MoNiSn (P63/mmc) was studied in hybrid DFT (HSE06) (remark: doubtful: a missing or small moment may come from starting with too little spin, or none), where its DOS within ~0.2 eV of E$_F$ equals 0.871 states/eV per atom. Within optB86b-vdW, LaFe$_2$Ge$_2$ (#139) (uniaxial strain ε = +1.6% along [100]) is found to have a DOS within ~0.2 eV of E$_F$ of 0.730 states/eV per atom. ordered In$_{0.5}$Ga$_{0.5}$P$_{0.5}$Sb$_{0.5}$ (#156) was studied in LDA (VWN), where its DOS within ~0.2 eV of E$_F$ equals 0.157 states/eV per atom and its average Fermi velocity equals 3.294 10⁵ m/s. Within DFT (r2SCAN), Mg$_2$Y$_3$Al (#164) (fixed Mg$_2$Y$_3$In cell) is found to have a DOS within ~0.2 eV of E$_F$ of 0.873 states/eV per atom, a directionally averaged bare plasma frequency of 3.183 eV, a basal-plane Drude plasma energy ħω_p of 3.200 eV, a c-axis unscreened plasma energy of 3.149 eV, a direction-averaged resistivity scaling figure of merit (ρ$_{0λ}$) of 18.50 10⁻¹⁶ Ω m² and a (ρλ)_ab of 18.66 10⁻¹⁶ Ω m². iron disilicide (#123) (-2.4% equibiaxial strain in (001), other strain components zero) was studied in hybrid DFT (HSE06), where its DOS within ~0.2 eV of E$_F$ equals 0.279 states/eV per atom, its average Fermi velocity equals 3.264 10⁵ m/s, its strain energy per atom equals 23.15 meV atom⁻¹ and its mean in-plane stress (negative in compression) equals -13.70 GPa. Within DFT (r2SCAN), YCuAl (#12) (fixed YCuZn cell) is found to have a DOS within ~0.2 eV of E$_F$ of 0.581 states/eV per atom, a directionally averaged bare plasma frequency of 4.154 eV and a direction-averaged resistivity scaling figure of merit (ρ$_{0λ}$) of 13.40 10⁻¹⁶ Ω m². Within DFT (PBEsol), MoIr$_7$ (#225) is found to have a DOS within ~0.2 eV of E$_F$ of 0.809 states/eV per atom, a Voigt–Reuss–Hill shear modulus of 239.3 GPa, a polycrystalline Young's modulus (Hill) of 592.9 GPa, an elastic constant C$_{11}$ of 633.2 GPa, an elastic constant C$_{12}$ of 250.1 GPa and an elastic constant C$_{44}$ of 277.8 GPa. germanium ditelluride (#164) (fixed PtTe$_2$ cell) was studied in HISS, where its DOS within ~0.2 eV of E$_F$ equals 0.418 states/eV per atom and its average Fermi velocity equals 11.85 10⁵ m/s. Within DFT (PBEsol), Cu3AsTe2Se2 (C2) is found to have a DOS within ~0.2 eV of E$_F$ of 0.362 states/eV per atom. Within DFT (r2SCAN), ordered Ta$_{0.5}$Nb$_{0.5}$C (#141) is found to have a DOS within ~0.2 eV of E$_F$ of 0.331 states/eV per atom. Within hybrid DFT (HSE06), BaMgZnGa2 (I-4m2) is found to have a DOS within ~0.2 eV of E$_F$ of 0.387 states/eV per atom. TaGe (#156) was studied in DFT-LDA, where its DOS within ~0.2 eV of E$_F$ equals 0.667 states/eV per atom. NbMo$_4$Si (#38) (uniaxial strain ∥ [001]: +2%, transverse dimensions constant) was studied in DFT (r2SCAN), where its DOS within ~0.2 eV of E$_F$ equals 0.801 states/eV per atom, its strain energy per atom equals 6.619 meV atom⁻¹ and its uniaxial stress (tension positive) equals 6.770 GPa. Pt$_4$AgTiCu$_4$ (#47) (under 10 GPa pressure) was studied in DFT-LDA, where its DOS within ~0.2 eV of E$_F$ equals 0.496 states/eV per atom. B20 nickel monosilicide (#198) was studied in TM, where its DOS within ~0.2 eV of E$_F$ equals 0.330 states/eV per atom. Within DFT (r2SCAN), InBSb$_2$ (#115) (uniaxial strain ε = +1% along [100]) is found to have a DOS within ~0.2 eV of E$_F$ of 0.079 states/eV per atom, a strain energy per atom of 0.691 meV atom⁻¹ and a uniaxial stress (tension positive) of 0.814 GPa.